Simulation summary

Task: estimate the EV93 result for Cl6 In2 Na1 Y1 (#146).
Answer: average electronic part of the relative permittivity 3.232, n∞ (orientational average) 1.798 and birefringence Δn (ne − no) -0.012

Task: estimate the PBEsol result for ZrAuGa (F-43m) (remark: doubtful).
Answer: average electronic part of the relative permittivity 22.63 and n∞ (orientational average) 4.757

Task: estimate the PBEsol result for F1 H3 La4 Se2 Te2 (#8).
Answer: average electronic part of the relative permittivity 8.708 and n∞ (orientational average) 2.951

Q: What does r²SCAN give for As1 Cs1 O3 (#59)?
A: The average electronic part of the relative permittivity is 2.772 and the n∞ (orientational average) is 1.665.

Q: What does r²SCAN give for Br3 Ca2 Cl3 Li2 (#1)?
A: The average electronic part of the relative permittivity is 2.884 and the n∞ (orientational average) is 1.698.

Q: What does PBEsol give for As1 Ba1 Ca1 Li2 Sb1 (#12) (remark: doubtful: it relaxed to a cell whose proportions differ from the given one's by over 8%)?
A: The average electronic part of the relative permittivity is 10.60 and the n∞ (orientational average) is 3.256.

Q: What does r²SCAN give for Au1 La1 O1 Se1 (#129) (remark: doubtful)?
A: The average electronic part of the relative permittivity is 8.388 and the n∞ (orientational average) is 2.896.

Q: What does PBEsol give for Al4 As1 N1 P1 Sb1 (#82) (remark: doubtful)?
A: The average electronic part of the relative permittivity is 11.00 and the n∞ (orientational average) is 3.317.

Q: What does r2SCAN+D4 give for theta-Al2O3 (-1% biaxial strain in the (001) plane)?
A: The average electronic part of the relative permittivity is 2.971 and the n∞ (orientational average) is 1.724.
Measurements on unstrained Al2O3 (phase not stated) find an electronic permittivity of 3.1 and a refractive index of 1.765.

Task: estimate the PBEsol+D3(BJ) result for As3 Cs1 Mg4 (#123) (remark: doubtful).
Answer: average electronic part of the relative permittivity 7.919 and n∞ (orientational average) 2.814

Q: What does PBEsol give for As3 Be4 K1 (#123) (remark: doubtful)?
A: The average electronic part of the relative permittivity is 9.052, the directionally averaged lattice thermal conductivity κL at 300 K is 5.708 W m-1 K-1, the lattice contribution to the thermal conductivity normal to the c axis at 300 K is 7.785 W m-1 K-1, the κL,c(300 K) is 1.556 W m-1 K-1, the orientation-averaged phonon thermal conductivity at 300 K for isotopically pure material is 5.732 W m-1 K-1 and the n∞ (orientational average) is 3.009.

Task: estimate the PBEsol result for Cd1 Cl4 Cu2 (#111) (on the lattice of Cu2ZnCl4) (remark: doubtful).
Answer: average electronic part of the relative permittivity 4.549 and n∞ (orientational average) 2.133